Relaxed structures from a DFT study of an As vacancy near the interface of pseudomorphic Al0.25Ga0.75As on GaAs(001)

They can include metastable forms and reference structures, such as a clean host or a free molecule. Learned potentials proposed many of the starting structures, and made any amorphous part.

A periodic cell (Al24As191Ga168, charge +3), relaxed in HSE06:
383
Lattice="11.3359 11.3359 0 -11.3359 11.3359 0 0 0 34.0223" pbc="T T T"
As -1.421 4.254 0.676
As -4.253 7.088 0.684
As 1.414 7.089 0.676
As 7.085 7.084 0.68
As -7.082 9.919 0.684
As -1.42 9.921 0.684
As 4.25 9.921 0.68
As 9.92 9.919 0.68
As -9.918 12.749 0.676
As -4.251 12.75 0.684
As 1.414 12.755 0.682
As 7.083 12.754 0.68
As -7.081 15.586 0.676
As -1.415 15.586 0.682
As 4.249 15.59 0.682
As 1.418 18.419 0.682
Ga -0.012 2.823 2.07
Ga -2.836 5.668 2.087
Ga 2.845 5.68 2.07
Ga -5.669 8.502 2.099
Ga 0 8.504 2.087
Ga 5.674 8.508 2.084
Ga -8.502 11.334 2.087
Ga -2.834 11.337 2.099
Ga 2.838 11.344 2.087
Ga 8.496 11.33 2.083
Ga -5.666 14.171 2.087
Ga 0 14.171 2.096
Ga 5.66 14.166 2.087
Ga -2.827 17.008 2.087
Ga 2.833 17.003 2.096
Ga -0.005 19.831 2.087
As 1.416 4.252 3.481
As -7.085 7.085 3.521
As -1.423 7.091 3.516
As 4.253 7.087 3.512
As -4.252 9.92 3.525
As 1.406 9.933 3.509
As 7.084 9.92 3.517
As -7.079 12.747 3.516
As -1.417 12.753 3.521
As 4.248 12.756 3.519
As 9.917 12.751 3.512
As -4.239 15.578 3.509
As 1.416 15.588 3.517
As 7.07 15.598 3.509
As -1.414 18.418 3.519
As 1.426 21.243 3.509
Ga 2.823 2.845 4.876
Ga 0.01 5.658 4.877
Ga -2.836 8.504 4.936
Ga 2.852 8.54 4.894
Ga 8.503 8.501 4.917
Ga -5.666 11.335 4.938
Ga 0.002 11.347 4.936
Ga 5.666 11.338 4.918
Ga -2.824 14.173 4.934
Ga 2.83 14.174 4.927
Ga 8.464 14.153 4.894
Ga -5.631 17.022 4.896
Ga 0.003 17.001 4.929
Ga 5.657 17.002 4.936
Ga 2.831 19.828 4.934
Ga -0.018 22.635 4.896
As -1.45 4.294 6.328
As 1.374 7.118 6.328
As -9.876 12.721 6.328
As -7.053 15.545 6.328
As -4.257 7.088 6.356
As -7.083 9.914 6.356
As -1.421 9.925 6.356
As 4.25 9.928 6.356
As -4.245 12.751 6.356
As 1.415 12.761 6.356
As 7.076 12.754 6.357
As -1.41 15.586 6.356
As 4.242 15.589 6.356
As -4.242 18.421 6.357
As 1.418 18.414 6.356
As -1.418 21.246 6.357
Ga -0.312 2.522 7.463
Ga 3.145 5.98 7.463
Ga -2.892 5.657 7.792
Ga -5.678 8.493 7.782
Ga 5.698 8.533 7.753
Ga 0.011 8.56 7.792
Ga -8.514 11.279 7.792
Ga -2.825 11.346 7.782
Ga 8.471 11.306 7.753
Ga 2.84 11.359 7.764
Ga -5.61 14.182 7.792
Ga 0.005 14.176 7.779
Ga 5.644 14.164 7.764
Ga -2.811 17.01 7.764
Ga 2.828 16.999 7.778
Ga -0.007 19.815 7.764
As -1.447 7.115 9.161
As 4.281 7.115 9.24
As -4.252 9.919 9.185
As 7.084 9.919 9.216
As 1.417 9.958 9.2
As -7.055 12.723 9.161
As 9.888 12.723 9.24
As -1.413 12.758 9.199
As 4.246 12.758 9.202
As -4.213 15.587 9.2
As 1.417 15.587 9.201
As 7.046 15.587 9.201
As -1.413 18.416 9.202
As 4.246 18.416 9.199
As 1.417 21.217 9.201
Ga -2.865 8.533 10.649
Ga 2.822 8.56 10.61
Ga -5.638 11.306 10.649
Ga 5.658 11.346 10.619
Ga -0.007 11.359 10.637
Ga -2.811 14.164 10.637
Ga 2.828 14.176 10.623
Ga 8.443 14.182 10.61
Ga -5.611 16.993 10.61
Ga 0.005 16.999 10.623
Ga 5.644 17.01 10.637
Ga -2.825 19.829 10.619
Ga 2.84 19.815 10.637
Ga 0.011 22.614 10.61
Ga -0.312 5.98 10.938
Ga -8.191 13.859 10.938
As -4.26 7.085 12.045
As 7.09 7.088 12.046
As -7.086 9.911 12.045
As -1.417 9.928 12.045
As 4.253 9.925 12.046
As 9.915 9.914 12.046
As -4.243 12.753 12.045
As 1.418 12.761 12.046
As 7.079 12.75 12.046
As -1.41 15.589 12.046
As 4.243 15.586 12.046
As 1.415 18.413 12.046
As 1.374 1.385 12.073
As -1.45 4.209 12.073
As 4.283 4.294 12.073
As 1.459 7.118 12.073
Ga 0.01 2.845 13.525
Ga -2.872 5.686 13.506
Ga 2.823 5.658 13.525
Ga -5.67 8.501 13.484
Ga -0.018 8.54 13.506
Ga 5.669 8.504 13.465
Ga -8.485 11.299 13.506
Ga -2.833 11.338 13.484
Ga 2.831 11.347 13.467
Ga 8.5 11.334 13.465
Ga -5.631 14.152 13.506
Ga 0.003 14.174 13.473
Ga 5.657 14.173 13.466
Ga -2.824 17.002 13.466
Ga 2.83 17.001 13.474
Ga 0.002 19.828 13.466
As 1.417 4.251 14.92
As -1.42 7.087 14.89
As 4.256 7.091 14.885
As -4.251 9.919 14.885
As 1.426 9.932 14.893
As 7.085 9.919 14.877
As 9.912 12.747 14.885
As -7.084 12.751 14.89
As -1.415 12.757 14.883
As 4.25 12.753 14.881
As -4.238 15.597 14.893
As 1.417 15.587 14.885
As 7.071 15.577 14.893
As -1.418 18.422 14.881
As 4.247 18.418 14.883
As 1.407 21.242 14.893
Ga 0 -0.001 16.314
Ga -2.836 2.835 16.315
Ga -0.012 5.68 16.331
Ga 5.669 5.668 16.314
Ga -2.84 8.508 16.319
Ga 2.833 8.504 16.315
Ga 8.502 8.502 16.304
Ga -5.663 11.33 16.317
Ga -0.005 11.344 16.314
Ga 5.667 11.337 16.302
Ga -8.491 14.159 16.333
Ga -2.827 14.166 16.316
Ga 2.833 14.171 16.306
Ga 0 17.003 16.305
Ga 5.66 17.009 16.314
Ga 2.838 19.831 16.316
As 1.414 1.413 17.724
As -1.421 4.25 17.724
As 4.255 4.254 17.724
As -4.254 7.084 17.719
As 1.418 7.089 17.724
As 7.085 7.088 17.716
As -7.086 9.919 17.719
As -1.416 9.921 17.719
As 4.254 9.921 17.715
As 9.916 9.919 17.716
As 7.082 12.75 17.716
As -4.251 12.754 17.719
As 1.418 12.755 17.718
As -1.415 15.59 17.718
As 4.249 15.586 17.718
As 1.413 18.419 17.718
Ga -0.001 2.834 19.146
Ga -2.838 5.67 19.145
Ga 2.834 5.668 19.146
Ga -5.669 8.502 19.143
Ga -0.002 8.506 19.145
Ga 5.668 8.503 19.14
Ga -8.501 11.333 19.145
Ga -2.834 11.337 19.143
Ga 2.834 11.337 19.139
Ga 8.501 11.336 19.14
Ga -5.665 14.169 19.145
Ga 0 14.171 19.14
Ga 5.667 14.17 19.139
Ga -2.834 17.005 19.139
Ga 2.833 17.004 19.14
Ga -0.001 19.838 19.139
As 4.252 12.752 20.55
As -1.417 18.421 20.55
As 1.416 4.252 20.553
As -7.086 7.084 20.551
As -1.417 7.085 20.552
As 4.253 7.086 20.552
As -4.252 9.92 20.552
As 1.417 9.922 20.552
As 7.084 9.92 20.551
As -7.085 12.752 20.552
As -1.416 12.753 20.551
As 9.918 12.751 20.552
As -4.251 15.59 20.552
As 1.416 15.588 20.551
As 7.082 15.586 20.552
As 1.414 21.255 20.552
Al -0.001 0 21.968
Ga -2.835 2.834 21.973
Ga 2.834 2.834 21.974
Al -5.669 5.668 21.968
Al -0.001 5.669 21.969
Al 5.668 5.669 21.968
Ga -8.503 8.501 21.972
Ga -2.835 8.503 21.973
Ga 2.834 8.503 21.973
Ga 8.502 8.502 21.972
Al -5.668 11.336 21.969
Al 0 11.338 21.968
Al 5.667 11.336 21.967
Ga -2.833 14.171 21.972
Ga 2.834 14.17 21.971
Al -0.001 17.005 21.966
As 1.414 1.415 23.379
As -1.415 4.254 23.379
As 4.253 4.255 23.379
As -4.254 7.082 23.378
As 1.414 7.083 23.379
As 7.082 7.083 23.379
As -7.083 9.922 23.378
As -1.414 9.922 23.378
As 4.254 9.922 23.379
As 9.921 9.922 23.379
As -4.254 12.751 23.378
As 1.415 12.751 23.379
As 7.082 12.75 23.379
As -1.414 15.591 23.379
As 4.253 15.589 23.379
As 1.413 18.418 23.379
Ga -0.001 2.834 24.798
Ga -2.835 5.668 24.798
Ga 2.834 5.669 24.798
Ga -5.669 8.502 24.798
Ga 0 8.503 24.798
Ga 5.668 8.503 24.798
Ga -8.502 11.336 24.798
Ga -2.834 11.337 24.797
Ga 2.834 11.337 24.798
Ga 8.501 11.336 24.798
Ga -5.668 14.17 24.798
Ga 0 14.171 24.798
Ga 5.667 14.17 24.798
Ga -2.834 17.004 24.798
Ga 2.833 17.004 24.797
Ga -0.001 19.838 24.798
As -1.416 1.415 26.214
As -4.254 4.253 26.214
As 1.415 4.253 26.214
As -7.084 7.083 26.213
As -1.416 7.083 26.213
As 4.253 7.084 26.214
As -9.921 9.921 26.213
As -4.253 9.921 26.213
As 1.415 9.922 26.214
As 7.083 9.921 26.214
As -7.083 12.751 26.213
As -1.415 12.752 26.213
As 4.252 12.752 26.214
As -4.253 15.589 26.213
As 1.415 15.589 26.214
As -1.415 18.419 26.214
Al 0 0 27.626
Ga -2.835 2.834 27.625
Ga 2.834 2.834 27.625
Al -5.669 5.669 27.626
Al -0.001 5.669 27.625
Al 5.668 5.669 27.626
Ga -8.502 8.502 27.625
Ga -2.835 8.503 27.625
Ga 2.834 8.503 27.625
Ga 8.502 8.502 27.625
Al -5.668 11.336 27.625
Al 0 11.337 27.626
Al 5.667 11.337 27.626
Ga -2.834 14.17 27.625
Ga 2.833 14.171 27.625
Al 0 17.004 27.626
As 1.415 1.415 29.04
As -1.416 4.254 29.04
As 4.253 4.253 29.04
As -4.253 7.084 29.04
As 1.414 7.084 29.04
As 7.083 7.083 29.041
As -7.083 9.921 29.04
As -1.416 9.921 29.04
As 4.252 9.922 29.041
As 9.921 9.921 29.041
As -4.253 12.751 29.04
As 1.414 12.752 29.041
As 7.082 12.752 29.041
As -1.415 15.589 29.041
As 4.252 15.59 29.041
As 1.415 18.419 29.041
Ga -0.001 2.834 30.451
Ga -2.835 5.669 30.453
Ga 2.834 5.669 30.452
Ga -5.668 8.502 30.454
Ga -0.001 8.503 30.453
Ga 5.668 8.503 30.452
Ga -8.502 11.336 30.453
Ga -2.834 11.336 30.454
Ga 2.833 11.338 30.453
Ga 8.501 11.336 30.452
Ga -5.668 14.17 30.453
Ga -0.001 14.17 30.455
Ga 5.666 14.171 30.453
Ga -2.833 17.004 30.453
Ga 2.834 17.005 30.455
Ga 0 19.837 30.453
As -1.415 1.415 31.875
As -4.256 4.256 31.875
As 1.414 4.254 31.873
As -7.082 7.083 31.877
As -1.416 7.084 31.875
As 4.253 7.083 31.875
As -9.92 9.921 31.875
As -4.254 9.922 31.876
As 1.412 9.924 31.875
As 7.082 9.922 31.875
As -7.081 12.749 31.875
As -1.415 12.75 31.877
As 4.252 12.752 31.876
As -4.253 15.589 31.875
As 1.414 15.59 31.876
As -1.414 18.418 31.876
Ga 2.834 2.834 33.274
Al -5.668 5.669 33.287
Al 0 5.669 33.281
Al 5.671 5.67 33.281
Ga -8.502 8.502 33.281
Ga -2.835 8.503 33.281
Ga 2.835 8.507 33.275
Ga 8.502 8.502 33.277
Al -5.668 11.336 33.286
Al -0.001 11.337 33.287
Al 5.667 11.337 33.283
Al 11.334 11.333 33.281
Ga -2.834 14.17 33.281
Ga 2.833 14.171 33.281
Ga 8.498 14.169 33.275
Al 0 17.004 33.286

A periodic cell (Al24As191Ga168, charge +2, net moment 1 μB), relaxed in HSE06:
383
Lattice="11.3359 11.3359 0 -11.3359 11.3359 0 0 0 34.0223" pbc="T T T"
As -1.419 4.253 0.683
As -4.253 7.086 0.689
As 1.415 7.087 0.683
As 7.084 7.084 0.688
As -7.083 9.92 0.689
As -1.418 9.921 0.689
As 4.251 9.92 0.688
As 9.92 9.92 0.688
As -9.919 12.75 0.683
As -4.252 12.751 0.689
As 1.415 12.752 0.69
As 7.084 12.754 0.688
As -7.082 15.587 0.683
As -1.418 15.587 0.69
As 4.252 15.589 0.69
As 1.417 18.422 0.691
Ga -0.006 2.829 2.086
Ga -2.835 5.667 2.098
Ga 2.839 5.674 2.086
Ga -5.669 8.502 2.104
Ga 0.001 8.503 2.098
Ga 5.671 8.506 2.097
Ga -8.504 11.336 2.098
Ga -2.834 11.337 2.104
Ga 2.836 11.338 2.102
Ga 8.498 11.333 2.097
Ga -5.667 14.172 2.098
Ga 0 14.171 2.104
Ga 5.666 14.168 2.102
Ga -2.833 17.007 2.102
Ga 2.833 17.004 2.104
Ga -0.003 19.837 2.102
As -1.416 1.418 3.521
As -4.254 4.257 3.524
As 1.416 4.252 3.502
As -7.084 7.085 3.526
As -1.421 7.089 3.522
As 4.25 7.084 3.521
As -9.915 9.918 3.524
As -4.252 9.92 3.527
As 1.41 9.922 3.524
As 7.084 9.92 3.524
As -7.081 12.749 3.522
As -1.417 12.752 3.526
As 4.25 12.754 3.526
As -4.25 15.583 3.525
As 1.416 15.588 3.523
As -1.416 18.42 3.526
Ga 2.828 2.84 4.903
Ga 0.005 5.663 4.904
Ga 5.683 5.683 4.925
Ga -2.836 8.504 4.94
Ga 2.849 8.519 4.923
Ga 8.502 8.502 4.93
Ga -5.667 11.335 4.941
Ga 0.001 11.343 4.941
Ga 5.667 11.337 4.931
Ga 11.321 11.321 4.925
Ga -2.828 14.172 4.94
Ga 2.831 14.172 4.936
Ga 8.486 14.156 4.924
Ga 0.001 17.002 4.937
Ga 5.661 17.003 4.941
Ga 2.832 19.832 4.94
As -1.43 4.285 6.351
As -4.256 7.088 6.359
As 1.383 7.098 6.351
As -7.083 9.915 6.359
As -1.421 9.924 6.359
As 4.249 9.925 6.363
As -9.886 12.741 6.352
As -4.247 12.751 6.359
As 1.416 12.758 6.36
As 7.079 12.755 6.363
As -7.074 15.554 6.351
As -1.413 15.586 6.36
As 4.245 15.588 6.36
As -4.246 18.42 6.363
As 1.418 18.417 6.36
As -1.417 21.25 6.363
Ga -0.163 2.672 7.619
Ga 2.998 5.833 7.619
Ga -2.871 5.665 7.787
Ga -5.674 8.497 7.783
Ga 0.003 8.539 7.787
Ga 5.683 8.518 7.762
Ga -8.506 11.299 7.787
Ga -2.829 11.342 7.784
Ga 8.486 11.321 7.762
Ga 2.836 11.351 7.773
Ga -5.632 14.174 7.787
Ga 0.003 14.174 7.78
Ga 5.653 14.168 7.773
Ga -2.82 17.007 7.773
Ga 2.83 17.001 7.78
Ga -0.003 19.824 7.773
As -1.428 7.095 9.17
As 4.265 7.1 9.234
As -4.251 9.919 9.191
As 1.416 9.941 9.2
As 7.084 9.919 9.21
As -7.075 12.743 9.17
As 9.904 12.739 9.233
As -1.414 12.756 9.198
As 4.247 12.757 9.201
As -4.23 15.587 9.2
As 1.417 15.587 9.2
As 7.062 15.588 9.2
As -1.414 18.418 9.201
As 4.247 18.418 9.198
As 1.417 21.233 9.2
Ga -2.847 8.515 10.638
Ga 2.827 8.54 10.616
Ga -5.655 11.323 10.638
Ga 5.661 11.342 10.617
Ga -0.003 11.351 10.627
Ga -2.82 14.167 10.627
Ga 2.83 14.174 10.62
Ga 8.464 14.176 10.615
Ga -5.631 16.998 10.615
Ga 0.003 17.001 10.62
Ga 5.653 17.007 10.627
Ga -2.828 19.832 10.617
Ga 2.836 19.823 10.627
Ga 0.005 22.635 10.615
Ga -0.145 5.813 10.766
Ga -8.356 14.024 10.769
As 1.384 1.406 12.048
As -1.428 4.219 12.047
As 4.262 4.284 12.048
As -4.256 7.084 12.037
As 1.449 7.096 12.048
As 7.089 7.088 12.041
As -7.087 9.915 12.037
As -1.416 9.924 12.037
As 4.254 9.924 12.041
As 9.915 9.915 12.041
As -4.247 12.755 12.037
As 1.417 12.758 12.04
As 7.08 12.75 12.041
As -1.413 15.588 12.04
As 4.246 15.586 12.04
As 1.415 18.417 12.04
Ga 0.003 2.838 13.494
Ga -2.848 5.682 13.474
Ga 2.829 5.665 13.495
Ga -5.668 8.502 13.469
Ga -0.015 8.516 13.474
Ga 5.669 8.504 13.46
Ga -8.488 11.322 13.475
Ga -2.834 11.336 13.469
Ga 2.832 11.343 13.46
Ga 8.5 11.335 13.46
Ga -5.654 14.156 13.475
Ga 0.001 14.172 13.463
Ga 5.661 14.172 13.46
Ga -2.828 17.002 13.46
Ga 2.831 17.002 13.464
Ga 0.001 19.832 13.46
As 1.417 4.251 14.895
As -7.087 7.084 14.874
As -1.417 7.085 14.879
As 4.254 7.089 14.879
As -4.251 9.919 14.876
As 1.422 9.921 14.875
As 7.085 9.919 14.874
As 9.914 12.75 14.879
As -7.086 12.754 14.879
As -1.417 12.755 14.874
As 4.251 12.753 14.875
As -4.25 15.592 14.876
As 1.417 15.587 14.877
As 7.083 15.582 14.875
As -1.418 18.422 14.875
As 1.411 21.253 14.876
Ga 0.001 -0.001 16.302
Ga -2.835 2.835 16.303
Ga -5.669 5.671 16.297
Ga -0.005 5.673 16.311
Ga 5.669 5.667 16.302
Ga -8.5 8.501 16.299
Ga -2.838 8.505 16.303
Ga 2.833 8.503 16.303
Ga 8.502 8.502 16.297
Ga -5.665 11.333 16.302
Ga -0.003 11.337 16.297
Ga 5.667 11.337 16.295
Ga -8.497 14.165 16.313
Ga -2.834 14.168 16.299
Ga 2.833 14.171 16.297
Ga 0 17.004 16.296
As 1.415 1.415 17.714
As -1.419 4.251 17.714
As 4.253 4.253 17.714
As -4.252 7.084 17.71
As 1.417 7.087 17.714
As 7.084 7.086 17.709
As -7.086 9.92 17.71
As -1.416 9.92 17.71
As 4.252 9.921 17.709
As 9.918 9.919 17.709
As -4.252 12.754 17.71
As 1.417 12.752 17.707
As 7.083 12.752 17.709
As -1.418 15.589 17.707
As 4.252 15.587 17.707
As 1.415 18.422 17.707
Ga 0 2.834 19.136
Ga -2.836 5.669 19.134
Ga 2.834 5.668 19.136
Ga -5.668 8.502 19.131
Ga -0.001 8.504 19.134
Ga 5.668 8.502 19.131
Ga -8.501 11.335 19.134
Ga -2.835 11.336 19.131
Ga 2.833 11.336 19.13
Ga 8.501 11.336 19.131
Ga -5.667 14.169 19.134
Ga -0.001 14.17 19.128
Ga 5.667 14.171 19.13
Ga -2.834 17.004 19.13
Ga 2.834 17.005 19.128
Ga 0 19.838 19.13
As -1.417 1.416 20.547
As -4.253 4.252 20.546
As 1.416 4.253 20.548
As -7.085 7.084 20.544
As -1.416 7.084 20.547
As 4.252 7.085 20.547
As -9.921 9.92 20.546
As -4.252 9.92 20.545
As 1.416 9.921 20.546
As 7.083 9.92 20.545
As -7.084 12.752 20.547
As -1.416 12.753 20.544
As 4.251 12.752 20.544
As -4.252 15.589 20.546
As 1.415 15.588 20.541
As -1.416 18.42 20.544
Al 0 0 21.963
Ga -2.835 2.834 21.966
Ga 2.834 2.834 21.967
Al -5.669 5.669 21.962
Al -0.001 5.669 21.964
Al 5.668 5.668 21.963
Ga -8.502 8.502 21.965
Ga -2.835 8.503 21.966
Ga 2.834 8.503 21.966
Ga 8.502 8.502 21.964
Al -5.668 11.336 21.963
Al -0.001 11.337 21.962
Al 5.667 11.337 21.961
Ga -2.834 14.17 21.965
Ga 2.833 14.171 21.963
Al 0 17.004 21.96
As 1.414 1.415 23.376
As -1.415 4.254 23.376
As 4.254 4.254 23.376
As -4.254 7.083 23.375
As 1.414 7.083 23.376
As 7.083 7.083 23.375
As -7.083 9.921 23.375
As -1.415 9.922 23.375
As 4.253 9.922 23.375
As 9.921 9.921 23.375
As -4.253 12.751 23.375
As 1.414 12.752 23.374
As 7.082 12.751 23.375
As -1.414 15.59 23.374
As 4.252 15.59 23.374
As 1.414 18.418 23.374
Ga -0.001 2.834 24.796
Ga -2.835 5.669 24.796
Ga 2.834 5.669 24.796
Ga -5.669 8.502 24.795
Ga -0.001 8.503 24.795
Ga 5.668 8.503 24.795
Ga -8.502 11.336 24.795
Ga -2.834 11.337 24.795
Ga 2.833 11.337 24.795
Ga 8.501 11.336 24.795
Ga -5.668 14.17 24.795
Ga 0 14.171 24.795
Ga 5.667 14.171 24.795
Ga -2.834 17.004 24.795
Ga 2.833 17.004 24.795
Ga 0 19.838 24.795
As -1.416 1.415 26.213
As -4.254 4.253 26.213
As 1.415 4.253 26.213
As -7.084 7.083 26.213
As -1.416 7.084 26.213
As 4.253 7.084 26.213
As -9.921 9.92 26.213
As -4.253 9.921 26.212
As 1.415 9.922 26.213
As 7.082 9.921 26.213
As -7.083 12.751 26.213
As -1.415 12.752 26.213
As 4.252 12.752 26.213
As -4.253 15.589 26.213
As 1.415 15.589 26.213
As -1.415 18.419 26.213
Al -0.001 0 27.626
Ga -2.835 2.834 27.626
Ga 2.834 2.834 27.625
Al -5.669 5.668 27.627
Al -0.001 5.669 27.626
Al 5.668 5.669 27.626
Ga -8.502 8.502 27.627
Ga -2.835 8.503 27.626
Ga 2.834 8.503 27.626
Ga 8.502 8.502 27.626
Al -5.668 11.336 27.627
Al 0 11.337 27.627
Al 5.667 11.337 27.626
Ga -2.834 14.171 27.627
Ga 2.833 14.171 27.627
Al 0 17.004 27.627
As 1.415 1.415 29.041
As -1.416 4.253 29.041
As 4.253 4.253 29.041
As -4.254 7.084 29.042
As 1.415 7.084 29.041
As 7.083 7.083 29.042
As -7.083 9.921 29.042
As -1.416 9.922 29.042
As 4.252 9.922 29.042
As 9.921 9.921 29.042
As -4.253 12.751 29.042
As 1.414 12.752 29.043
As 7.082 12.752 29.042
As -1.415 15.589 29.043
As 4.252 15.59 29.043
As 1.415 18.419 29.043
Ga -0.001 2.834 30.456
Ga -2.835 5.668 30.457
Ga 2.834 5.669 30.456
Ga -5.669 8.502 30.459
Ga 0 8.503 30.457
Ga 5.668 8.503 30.457
Ga -8.502 11.336 30.457
Ga -2.834 11.337 30.459
Ga 2.834 11.337 30.458
Ga 8.501 11.336 30.457
Ga -5.668 14.171 30.457
Ga 0 14.171 30.46
Ga 5.667 14.17 30.458
Ga -2.834 17.005 30.458
Ga 2.833 17.004 30.46
Ga -0.001 19.838 30.458
As -1.415 1.415 31.878
As -4.255 4.255 31.879
As 1.414 4.254 31.877
As -7.083 7.083 31.882
As -1.416 7.084 31.879
As 4.253 7.083 31.878
As -9.921 9.921 31.879
As -4.254 9.922 31.881
As 1.413 9.923 31.879
As 7.082 9.922 31.88
As -7.082 12.75 31.879
As -1.415 12.751 31.882
As 4.253 12.751 31.881
As -4.253 15.589 31.879
As 1.414 15.59 31.884
As -1.414 18.418 31.881
Ga 2.834 2.834 33.283
Al -5.668 5.668 33.293
Al 0 5.668 33.287
Al 5.67 5.67 33.288
Ga -8.503 8.503 33.289
Ga -2.834 8.502 33.288
Ga 2.835 8.505 33.284
Ga 8.502 8.502 33.288
Al -5.668 11.337 33.293
Al 0 11.336 33.294
Al 5.668 11.336 33.292
Al 11.335 11.335 33.288
Ga -2.834 14.171 33.289
Ga 2.834 14.17 33.291
Ga 8.499 14.169 33.284
Al -0.001 17.005 33.296
